With HSE06+D3, we obtain for Cu4CdSeI4 [I-4m2] a calculated electronic band gap of 1.74 eV.

With r2SCAN+U, we obtain for rhombohedral NbFe₂LiO₆ [R3, #146] a largest local moment of 3.97 Bohr magnetons, a magnetisation μ0M of 0.00 T and a magnetic energy difference ΔE = E_other − EFM (lowest-energy other order) of -166 meV per magnetic atom.

Calculations on tetragonal TaTiH₄ [P4/mmm, #123] with DFT (r2SCAN) yield a volume per atom of 7.4 Å³/atom.

Calculations on tetragonal Rb₂Te₂Br [I4/mmm, #139] with DFT-PBEsol yield a magnetic moment per atom of 0.00 μ_B/atom.

Calculations on triclinic KH₂ClF₆ [P1̄, #2] with hybrid DFT (HSE06) yield a volume per atom of 15.5 Å³/atom.

Calculations on rhombohedral Al₃GaO₆ [R3, #146] with DFT (r2SCAN) yield a D_calc of 4.67 g/cm^3, an energy relative to competing phases of 10 meV atom⁻¹ and an E_coh of 6.06 eV atom⁻¹.

With DFT-PBEsol, we obtain for In3TaSe2 [P-6m2] a volume per atom of 23.8 Å³/atom.

With DFT (r2SCAN), we obtain for rhombohedral Li₈TeO₆ [R3̄, #148] an electron effective mass of 1.05 m_e.

With DFT (r2SCAN), we obtain for PdH [P63/mmc] a D_calc of 10.37 g/cm^3, an energy relative to competing phases of 71 meV atom⁻¹, an E_coh of 3.26 eV atom⁻¹ and a density of states at the Fermi level of 0.25 per eV per atom. As measured, PdH (Fm-3m) has a cohesive energy of 3.29 eV per atom.

Calculations on trigonal ZnPbTe₂ [P3m1, #156] with r2SCAN+rVV10 yield a min ω_opt(Γ) of 38 cm^-1, a highest Γ-point phonon frequency including LO–TO splitting of 191 cm^-1 and an average frequency of the IR-active modes of 62 cm^-1.

With DFT (r2SCAN), we obtain for tetragonal GaLaSiO [P4/nmm, #129] an enthalpy of formation of -1.72 eV atom⁻¹.

Calculations on cassiterite (stannic oxide) with r2SCAN+rVV10 yield a calculated Kane energy at the minimum direct band gap of 0.00 eV.

With DFT-PBEsol, we obtain for orthorhombic Ti₂BC [Cmcm, #63] a PBEsol temperature derivative of pressure at constant volume and 300 K of 3.77 MPa/K.

Calculations on monoclinic RbBr₃ (rubidium tribromide) [P2/m, #10] with DD-r2SCANH with spin-orbit coupling yield a DD-r2SCANH minimum direct gap minus fundamental gap of 0.07 eV.

Calculations on tetragonal Pd₂BaP₂ [P4/mmm, #123] with r2SCAN+rVV10 yield a volume per atom of 20.6 Å³/atom.

Calculations on orthorhombic Zn₂LiBO₄ [Pmc2₁, #26] with DFT (r2SCAN) yield an electron effective mass of 0.40 m_e.